When CrHfSi2Ti (Cmmm, No. 65) is calculated with SevenNet-0 (machine-learned potential) (remark: doubtful: it relaxed to a cell whose proportions differ from the given one's by over 8%), the Hill shear modulus is 60.57 GPa, the Young's modulus (Voigt–Reuss–Hill average) is 162.0 GPa, the ω_max(Γ) of the simulation cell is 519.6 cm⁻¹, the mixing enthalpy with respect to P4/mbm Hf2CrSi2 and P4/mbm Ti2CrSi2 is 0.159 meV/atom, the ν (Hill average) is 0.337 and the polycrystalline longitudinal elastic wave velocity v_l is 5.806 km/s.
When MoTa2 (I4/mmm, No. 139) is calculated with DFT (PBEsol), the density of states within about 0.2 eV of the Fermi energy is 0.930 states/eV per atom and the Fermi velocity averaged over the Fermi surface is 5.047 10⁵ m/s.
When a Vac(I)[0] center in Br4Cs2I2Tc (I4/mmm, No. 139) (36 atoms per supercell, pure elements as reference) is calculated with PET-OMAD-S (machine-learned potential), the defect formation energy is 0.88 eV.
When a Vac(Cl)[0] center in BaCl4Pb (P4/mmm, No. 123) (calculated in a cell of 24 atoms) is calculated with r2SCAN meta-GGA, the total spin magnetic moment of the cell is 1 Bohr magnetons and the highest spin moment of any atom is 0.126 Bohr magnetons.
When a Be(Si) center (site 4 of 8) in 24R-CSi (dopant: Be, 12.5%) is calculated with r²SCAN+D4 (remark: doubtful), the total spin magnetic moment of the cell is 0.359 Bohr magnetons and the highest spin moment of any atom is 0.168 Bohr magnetons.
When a Li(Cu) center (next to 2 Al, 6 Cu, 2 Nb and 2 Ta) in Al3Cu3NbTa (P4mm, No. 99) (site fraction 1/12) is calculated with r2SCAN meta-GGA, the energy of substitution is 0.65 eV.
We ran r2SCAN meta-GGA on a Se(S)[0] center (site 4 of 5) in Cd5S5SeZn (Cm, No. 8) (36 atoms per supercell, pure elements as reference) and found that its defect formation energy is 0.13 eV.
We ran DFT-LDA on CaMg3Mo4O16 (C2, No. 5) (remark: doubtful: it includes the strain energy of another functional's geometry) and found that its mixing enthalpy with respect to P2/c MgMoO4 and P2/c CaMoO4 is 15.29 meV/atom.
When a Sc(Nb) center (next to 4 Nb and 4 Ti) in Nb3Ti (P4/mmm, No. 123) (dopant: Sc, 4.17%) is calculated with r2SCAN meta-GGA, the density of states within about 0.4 eV of the Fermi energy is 1.455 states/eV per atom.
When a Cl(Te) center in As3TeY4 (P63/mmc, No. 194) (site fraction 1/6) is calculated with HSE06 hybrid DFT, the density of states within about 0.4 eV of the Fermi energy is 0.247 states/eV per atom.
We ran DFT (PBEsol) on a Ti(Sb) center in Cs2HSbSn (P-1, No. 2) (site fraction 1/6) (remark: doubtful: the moment doesn't fit the electron count, so bands are partly filled on this k-mesh) and found that its calculated largest eigenvalue gap in the neighborhood of the Fermi level is 0.207 eV.
When the (11-20) surface of Nb4AuAlC2 (P-6m2) (4.7 Å film) is calculated with r2SCAN meta-GGA, the ⟨d_NN⟩ is 2.270 Å, the separation of the film's two opposite outermost atomic planes is 3.424 Å and the minimum interatomic distance is 2.057 Å.